Calculated properties

Calculations on Co on Si's site at the perfect 60° dislocation in Si (space group Fd-3m) (Burgers vector 1/2⟨110⟩, line along ⟨110⟩, glide plane (111), core structure: glide set, with a 5/7 ring and its core atoms paired along the line, one defect per 15.4 Å of line) with r2SCAN yield a d_min(Co–X) in bulk, X = any neighboring atom, charge state -1 of 2.25 Å, a q_Löwdin(Co), bulk, defect charge -1 of 0.56 e and a Hirshfeld μ(Co), bulk site, charge state -1 of 1.35 μ_B.